Simulation summary

When the reaction ZrCl3* + F* + SiCl4(g) → ZrCl4* + SiFCl3(g) at a top Zr atom (originally bonded to already come out onto the surface, 6.4 Å from its site, and has 6 F) on fluorinated (-111) surface of monoclinic ZrO$_2$ with 18.0 F atoms per nm² (in a rebuilt form of the surface, 1.33 nm² cell) is calculated with rev-vdW-DF2//r2SCAN+rVV10 (remark: not checked against measurements; a state may be metastable; the surface has many rebuilt forms, and lower ones may exist; the surface is metastable, as it has a lower form), the reaction energy of the ligand's uptake is 0.03 eV.

When the reaction Si* + F* + Si(CH3)3(OCH3)(g) → Si(OCH3)* + SiF(CH3)3(g) at a top Si atom (originally bonded to 3 O and 1 F) on low-cristobalite SiO$_2$(101) with 4.9 F per nm² (1.63 nm² cell) is calculated with HSE06-D3(BJ)//r2SCAN+rVV10 (remark: not checked against measurements), the reaction energy of the ligand's uptake is -0.29 eV.

When the reaction Co(acac)* + Hacac(g) → Co(acac)2* + 0.5 H2(g) at the added Co atom (originally bonded to 3 Co) on adatom-bearing Co(0001) (1.31 nm² cell) is calculated with RPBE//r2SCAN+rVV10 (remark: not checked against measurements; a state may be metastable; crowded by its periodic images), the reaction energy of the ligand's uptake is 1.84 eV.

When the reaction HfI3* + F* + HI(g) → HfI4* + HF(g) at a top Hf atom (originally bonded to 6 F) on HfF$_4$ surface with (100) orientation (1.52 nm² cell) is calculated with HSE06-D3(BJ)//r2SCAN+rVV10 (remark: not checked against measurements), the reaction energy of the ligand's uptake is 0.89 eV.

We ran RPBE//r2SCAN+rVV10 on the reaction Hf* + Htfac(g) → Hf(tfac)* + H* (on O) (tfac = trifluoroacetylacetonate) at a top Hf atom (originally bonded to 5 O) on bare a-HfO$_2$ (1.19 nm² cell) (remark: not checked against measurements; one patch of a glass that a learned potential made) and found that its reaction energy of the ligand's uptake is -1.54 eV.

We ran ωB97M-V//r2SCAN+rVV10 on the reaction GaCl2* + F* + SiCl4(g) → GaCl3* + SiFCl3(g) at a top Ga atom (originally bonded to 6 F) on GaF$_3$(01-12) surface at a six-coordinate site (2.01 nm² cell) (remark: not checked against measurements; a state may be metastable) and found that its reaction energy of the ligand's uptake is 0.04 eV.

We ran r2SCAN+rVV10 on the reaction AlCl2* + F* + HCl(g) → AlCl3* + HF(g) at a top Al atom (originally bonded to 2 O and 2 F) on amorphous Al2O3 with 7.2 F per nm² (1.11 nm² cell) (remark: not checked against measurements; a state may be metastable; one patch of a glass that a learned potential made; the surface is metastable, as it has a lower form) and found that its reaction energy of the ligand's uptake is 1.22 eV.

We ran rev-vdW-DF2//r2SCAN+rVV10 on the reaction Al(acac)* + F* + Sn(acac)2(g) → Al(acac)2* + SnF(acac)(g) at a top Al atom (originally bonded to 5 F) on α-AlF3(01-12) at its fivefold site (1.92 nm² cell) (remark: not checked against measurements; a state may be metastable) and found that its reaction energy of the ligand's uptake is 0.21 eV.

We ran r2SCAN+rVV10 on the reaction Mg(CO)* + CO(g) → Mg(CO)2* at a top Mg atom (originally bonded to 5 Cl) on MgCl2(10-14) (1.56 nm² cell) (remark: not checked against measurements; a state may be metastable) and found that its reaction energy of the ligand's uptake is 0.33 eV.

When the reaction Li* + F* + CH3OH(g) → Li(OCH3)* + HF(g) at a top Li atom (originally bonded to 5 F) on LiF surface with (100) orientation (1.18 nm² cell) is calculated with RPBE//r2SCAN+rVV10 (remark: not checked against measurements), the reaction energy of the ligand's uptake is 1.26 eV.

When the reaction Ni(hfac)* + Cl* + Hhfac(g) → Ni(hfac)2* + HCl(g) at the added Ni atom (originally bonded to 4 Cl) on NiCl2(10-14) with one added NiCl2 unit (1.44 nm² cell) is calculated with ωB97M-V//r2SCAN+rVV10 (remark: not checked against measurements; crowded by its periodic images), the reaction energy of the ligand's uptake is -0.39 eV.

We ran r2SCAN+rVV10 on the reaction Hf* + F* + CH3COOH(g) → Hf(CH3COO)* + HF(g) at a top Hf atom (originally bonded to 6 F) on HfF$_4$ surface with (100) orientation (1.52 nm² cell) (remark: not checked against measurements) and found that its reaction energy of the ligand's uptake is -0.82 eV.